Simulation summary

Compound, Case, Theory, Remark, "E_t − E_v (+1/0), In₀.₅Ga₀.₅As [eV]"
V_O defect in the vicinity of the interface between Al₂O₃ and the As-terminated (001) surface of In₀.₅Ga₀.₅As, "5.2 Å into the amorphous Al2O3 from interface 1, the upper As-terminated (001) face of In0.5Ga0.5As against Al2O3", TASK, one site in one model; a metastable level in HSE06; the same calculation in HSE06 missed its lab check, 0.68